First-principles data

With DFT-r2SCAN, we obtain for BaCdPF [P4/nmm] a mean atomic volume of 22.5 A^3/atom.
With DFT-PBE, we obtain for a neutral germanium interstitial in HfGeTe4 [Cmc21] (36-atom cell, from the pure elements) (remark: doubtful: it includes the strain energy of another functional's geometry) a formation energy of 2.51 eV.
Calculations on In2Sb2Se3Te3 [Cm] with HSE06@PBE yield a calculated direct gap E_g,dir of 0.589 eV.
Calculations on an yttrium dopant on a hafnium site in ordered Hf0.5Zr0.5O2 [P-4m2] (25% Y) with DFT-PBEsol yield a net μ_spin per cell of 0.966 Bohr magnetons and a maximum local spin moment of 0.065 Bohr magnetons.
With DFT-PBE, we obtain for a (0 1 0)-oriented surface of Al5GaSb6 [Cm] (13.2 Å film) a specific surface energy of 0.56 J/m2.
Calculations on a neutral indium interstitial in CsInO2 [P63/mmc] (32-atom cell, from the pure elements) with PW91 (remark: doubtful: it includes the strain energy of another functional's geometry) yield a formation energy of 7.49 eV.
Calculations on a slab cut parallel to the (001) plane of W2Mo (about 14 Å thick, with Ta for the outermost W) with DFT-r2SCAN yield a workfunction of 4.13 eV.
Calculations on a strontium dopant on a barium site in Ba2LiOsO6 [Fm-3m] (25% Sr) with DFT-PBEsol (remark: doubtful) yield an electronic density of states near the Fermi level (within about 0.4 eV) of 0.391 states/eV per atom.
Calculations on CrMoN2 [P63/mmc] with PET-OMat-S (machine-learned potential) yield an arithmetic mean of the Voigt and Reuss shear moduli of 189.6 GPa, a modulus of elasticity (Hill average) of 480.8 GPa, an elastic constant C11 of 538.0 GPa, an elastic constant C12 of 225.3 GPa, an elastic constant C13 of 198.9 GPa and an elastic constant C33 of 824.4 GPa.
Calculations on W substituting for Ti in CrTiCN [R3m] (under +2% of biaxial strain in the (0001) plane, 25% W) with DFT-PBEsol (remark: not the ground state) yield an a-axis length of 3.019 Å, a c-axis lattice parameter of 14.08 Å, an average bond length at the dopant site (6 nearest neighbors) of 2.126 Å and a lattice volume change on a per-atom basis of 0.682 %.
Calculations on ordered Sc0.5In0.5N [R-3m] with DFT-PBEsol yield a mean atomic volume of 11.9 A^3/atom.
With r²SCAN+D3(BJ)-ATM+SOC, we obtain for the neutral nitrogen vacancy (site 8 of 8) in TaW7N8 [Pm] (32-atom cell) an electronic density of states near the Fermi level (within about 0.4 eV) of 0.412 states/eV per atom.
When undoped NaI (rock salt, Fm-3m) is measured, the band gap is 5.9 eV (mostly low-temperature values). With DFT-r2SCAN, we obtain for the neutral sodium vacancy in rock salt sodium iodide (32-atom cell) a calculated maximum gap around the Fermi energy of 4.480 eV and a calculated HOMO-LUMO gap of 0.000 eV.
With DFT (LDA), we obtain for a (11-20)-oriented surface of ordered In0.5Ga0.5Sb [P3m1] (6.7 Å film) a CBM depth below vacuum of 4.58 eV.
Calculations on Sr2PH [P3m1] with HSE06@PBE yield a calculated maximum gap around the Fermi energy of 2.353 eV and a calculated HOMO-LUMO gap of 2.353 eV.
With DFT-r2SCAN, we obtain for ScInO3 [R-3] a ΔE_f of -2.85 eV per atom.